crystal; case; theory; remark; quadrupole coupling C_Q of ¹⁷O [MHz]
amorphous InGaZnO4; "O atom (bonded to 2 In and 1 Ga; 3.61 Å from the defect) at an O vacancy (charge +2; the missing O was bonded to 2 In and 1 Zn; nearest metals In at 2.2 Å, Ga at 2.4 Å, Zn at 2.7 Å, Ga at 3.0 Å and In at 3.0 Å)"; HSE06 on r2SCAN geometries; "such values missed their lab check; a learned potential made the glass; the sign means little, as η is near 1"; 4.30